Calculated properties

crystal & symmetry & system & functional & remark & result \\
\hline
Si on In's site with added H near the interface of amorphous Al2O3 on bixbyite In2O3(001) & - & 3.7 Å into the bixbyite In2O3 from interface 1 & r²SCAN & one site in one model; not checked against measurements & binding energy (positive if bound) relative to interstitial H 7.3 Å into the bixbyite In2O3 (Fermi level at the VBM of bixbyite In2O3) 0.27 eV; binding energy (positive if bound) relative to interstitial H 7.3 Å into the bixbyite In2O3 (Fermi level at mid-gap of bixbyite In2O3) 0.27 eV; binding energy (positive if bound) relative to interstitial H 7.3 Å into the bixbyite In2O3 (Fermi level at the CBM of bixbyite In2O3) 0.27 eV \\
an antiparallel bilayer of ZrSe2 in AbC AcB stacking & - & sites lettered from the bottom, anions in capitals, doped by two symmetric gates, carriers at 300 K, atoms held fixed & rev-vdW-DF2 & not checked against measurements & fraction of the doped electrons in layer 1 from the bottom at n = 0.3×10¹³ cm⁻² 0.10; fraction of the doped electrons in layer 2 from the bottom at n = 0.3×10¹³ cm⁻² 0.90; fraction of the doped electrons in layer 1 from the bottom at n = 1×10¹³ cm⁻² 0.22; fraction of the doped electrons in layer 2 from the bottom at n = 1×10¹³ cm⁻² 0.78; fraction of the doped electrons in layer 1 from the bottom at n = 3×10¹³ cm⁻² 0.37; fraction of the doped electrons in layer 2 from the bottom at n = 3×10¹³ cm⁻² 0.63 \\
surface-bound SiBr4 on silicon-terminated Mo5Si3(110) & - & - & detailed balance with unit sticking on optB88-vdW//rev-vdW-DF2 & the same calculation in rev-vdW-DF2 missed its lab check on binding energies & log10 k_des(200 °C) in s⁻¹ 10.5; log10 k_des(300 °C) in s⁻¹ 11.5; log10 k_des(400 °C) in s⁻¹ 12.1 \\
bare (0001) β-Si3N4 & - & surface Si atom (bonded to 3 N, and to Br of the adsorbate; 0.3 Å below the adsorbate-free surface's top heavy atom) beside intact adsorbed HBr, 0.67 nm⁻² coverage & HSE06 ΔSCF on r2SCAN+rVV10 geometries & its lab check passed, but had no case like this; the surface is metastable, as it has a lower form; at best metastable, as a reacted form is lower & Si 2p3/2 XPS binding energy referred to the vacuum level of the surface before adsorption and calibrated to a single measured peak 107.27 eV; Si 2p3/2 BE shift from the substrate signal 0.46 eV \\
4H-SiC & P63mc, hexagonal & P interstitial, 4H, q = +3, without phonon-carrier scattering, n_def = 1×10²⁰ cm⁻³ & HSE06 (partly with r2SCAN force constants) + T-matrix and Boltzmann transport & the same calculation in r2SCAN missed its lab check on dopants that give free carriers; the defect's scattering is probably a little low; from a small supercell, whose images affect the defect strongly & κ_L (⊥ c, 300 K) 280 W/m·K; κ_L ∥ c at 300 K 238 W/m·K \\
gas-phase reaction SnCl3(OEt) → SnCl3 + OEt & - & - & a collision-limit estimate on ωB97M-V//PBE0-D3(BJ) & not checked against measurements & log10 of the upper-bound first-order rate constant (s⁻¹) in the high-pressure limit at 200 °C -13.2; log10 of the upper-bound first-order rate constant (s⁻¹) in the high-pressure limit at 300 °C -7.5; log10 of the upper-bound first-order rate constant (s⁻¹) in the high-pressure limit at 400 °C -3.4 \\
the reaction cyclo[C(C(CH2)2)CH(O)CHC(CH)CHCH]* + O* → cyclo[C(C(CH2)2)CH(O)CHC(C)CHCH]* + OH* on Ru(0001) & - & - & r2SCAN+rVV10//rev-vdW-DF2 & not checked against measurements & surface reaction energy ΔE, each adsorbate in its own cell 0.50 eV \\
bare Pt(111) & - & reaction Mo(MeCp)(CO)2(NO) → Mo(MeCp)(CO)2* + NO* (Mo(MeCp)(CO)2(NO) = dicarbonyl(methylcyclopentadienyl)(nitrosyl)molybdenum), 1.07 nm² cell, gas at 10 Pa & transition-state theory on optB88-vdW//r2SCAN+rVV10 & r2SCAN+rVV10 missed its lab check on sticking probabilities; its electronic state is in doubt & log10 of the rate constant from the adsorbed state in s⁻¹ at 250 °C 11.2 \\
an adlayer of SiF on Si-terminated C49-TiSi2(021) (axes a < c < b) & - & 1.36 nm² cell & optB88-vdW//rev-vdW-DF2 & not checked against measurements; the surface itself rearranges & coverage-dependent average formation energy per adsorbate, θ = 5.9 nm⁻², relative to HF, SiH4 and H2 in the gas phase -1.41 eV; coverage-dependent average formation energy per adsorbate, θ = 7.4 nm⁻², relative to HF, SiH4 and H2 in the gas phase -1.36 eV; coverage-dependent average formation energy per adsorbate, θ = 9.6 nm⁻², relative to HF, SiH4 and H2 in the gas phase -1.32 eV \\
amorphous InGaZnO_x (In/Ga/Zn molar ratio 1/2/1) & - & O atom (bonded to 1 In and 3 Ga; 3.13 Å from the defect) at an O vacancy holding one H (charge -1; as H on metal; the missing O was bonded to 1 In and 2 Ga; nearest metals In at 1.6 Å, Ga at 1.7 Å, Ga at 2.0 Å, Zn at 3.4 Å and In at 3.8 Å) & r²SCAN & such values missed their lab check; a learned potential made the glass; metals trap two of the electrons, and in HSE06 such forms are almost never as stable as charge +1 & ¹⁷O NMR quadrupolar coupling parameter C_Q -3.51 MHz; quadrupolar asymmetry parameter η_Q 0.45 \\
Ga2O3 with an amorphous structure & - & Ga atom (neighbours O at 1.86, 1.87, 1.88 and 1.88 Å; nearest metal Ga at 3.18 Å; 4.46 Å from the defect) at an O vacancy (charge +1; the missing O was bonded to 3 Ga; nearest metals Ga at 1.7 Å, Ga at 2.0 Å, Ga at 2.8 Å, Ga at 3.1 Å and Ga at 3.4 Å) & r²SCAN & not checked against measurements; a learned potential made the glass; it may ionize in a larger cell; this method's Ga and In couplings were 30 to 70% too small in two measured radicals; the isotropic part lacks core polarization; this form is never the stable one in HSE06 & a_iso for ⁶⁹Ga 131 MHz; ⁶⁹Ga principal hyperfine coupling (smallest in magnitude) 129 MHz; ⁶⁹Ga hyperfine coupling A_yy (intermediate-magnitude principal value) 129 MHz; principal ⁶⁹Ga hyperfine coupling constant of largest magnitude 134 MHz \\
CH2NH adsorbed on the (110) facet of tetragonal-phase MoSi2 terminated by molybdenum and silicon & - & - & optB88-vdW//rev-vdW-DF2 & the same calculation in rev-vdW-DF2 missed its lab check & adsorption energy, with more negative values meaning stronger binding -2.09 eV; formation energy E_f with respect to gaseous CH4, NH3 and H2 0.26 eV \\